Simulation summary

Within PBEsol, W_Ag in Ag (space group Fm-3m) is found to have a local moment on the solute of 1.0 μB and a change in the total moment from the defect of 1.5 μB. Within PBEsol, Sc on Co's site in Co (space group Fm-3m) is found to have a local moment on the solute of -0.2 μB and a change in the total moment from the defect of -4.2 μB.